## bare rutile TiO2(110), surface Ti atom (bonded to 5 O, and to O of the adsorbate; 1.0 Å below the adsorbate-free surface's top heavy atom) beside the adsorbed product of the step MeOH → OMe* + H* (MeOH dissociates at a bond to H), coverage 0.87 per nm²
r²SCAN on r²SCAN+rVV10 geometries results
remark: the product may have lower forms; less sure, as electrons probably drifted into a level that the hole pulls down
QTAIM charge of Ti in the presence of the core hole, including the hole's charge: 2.10 e